Computed values

r²SCAN predicts that zinc-blende GeC (F-43m) has a mixing enthalpy (reference states: Ge and C, both in space group Fd3̄m) of 326.6 meV per atom.